DFT results

formula	space group	system	functional	remark	result
Mg3SeS2	Cc	at 600 K	r2SCAN meta-GGA	-	κL 6.2 W m-1 K-1; κ_lat without phonon-isotope scattering 6.3 W m-1 K-1; lattice thermal conductivity at a grain size of 100 nm 4.1 W m-1 K-1; lattice heat diffusivity 3.6 mm²/s; isochoric volumetric heat capacity 1.69 MJ/(m³ K); heat-capacity-weighted relative anharmonic linewidth (% of phonon frequency) 1.9
CaLa2S4	I-42d, No. 122	at T = 600 K	r2SCAN meta-GGA	-	lattice thermal conductivity along the a axis 0.98 W m-1 K-1; phonon thermal conductivity along b 0.98 W m-1 K-1; c-axis lattice thermal conductivity 0.90 W m-1 K-1
TbSF	P4/nmm, No. 129	at T = 600 K	r2SCAN meta-GGA	-	lattice thermal conductivity along the a axis 2.8 W m-1 K-1; phonon thermal conductivity along b 2.8 W m-1 K-1; c-axis lattice thermal conductivity 2.3 W m-1 K-1
nickelphosphide (Ni3P)	-	at T = 300 K	r2SCAN meta-GGA	metallic, and in good metals electrons carry most of the heat; the lattice part leaves out scattering by electrons, so may be too high	κL 2.9 W m-1 K-1; κ_lat without phonon-isotope scattering 2.9 W m-1 K-1; lattice thermal conductivity at a grain size of 100 nm 2.3 W m-1 K-1; lattice heat diffusivity 0.84 mm²/s; isochoric volumetric heat capacity 3.48 MJ/(m³ K); heat-capacity-weighted relative anharmonic linewidth (% of phonon frequency) 2.2
TaS3	P21/m	at 600 K	r2SCAN+rVV10	-	κL 3.1 W m-1 K-1; κ_lat without phonon-isotope scattering 3.1 W m-1 K-1; lattice thermal conductivity at a grain size of 100 nm 2.0 W m-1 K-1; lattice heat diffusivity 1.5 mm²/s; isochoric volumetric heat capacity 2.14 MJ/(m³ K); heat-capacity-weighted relative anharmonic linewidth (% of phonon frequency) 5.5
SbS2	C2/m, No. 12	at T = 300 K	r2SCAN+rVV10	-	κL 1.7 W m-1 K-1; κ_lat without phonon-isotope scattering 1.7 W m-1 K-1; lattice thermal conductivity at a grain size of 100 nm 1.5 W m-1 K-1; lattice heat diffusivity 1.1 mm²/s; isochoric volumetric heat capacity 1.59 MJ/(m³ K); heat-capacity-weighted relative anharmonic linewidth (% of phonon frequency) 6.8
Sc3SbTe3	I4_132, No. 214	at T = 300 K	r2SCAN+rVV10	-	κL 4.4 W m-1 K-1; κ_lat without phonon-isotope scattering 4.7 W m-1 K-1; lattice thermal conductivity at a grain size of 100 nm 2.7 W m-1 K-1; lattice heat diffusivity 3.2 mm²/s; isochoric volumetric heat capacity 1.40 MJ/(m³ K); heat-capacity-weighted relative anharmonic linewidth (% of phonon frequency) 1.1
MnAlF5	C2/c, No. 15	at T = 300 K	r2SCAN+U	-	κL 2.8 W m-1 K-1; κ_lat without phonon-isotope scattering 2.8 W m-1 K-1; lattice thermal conductivity at a grain size of 100 nm 2.6 W m-1 K-1; lattice heat diffusivity 1.0 mm²/s; isochoric volumetric heat capacity 2.77 MJ/(m³ K); heat-capacity-weighted relative anharmonic linewidth (% of phonon frequency) 6.2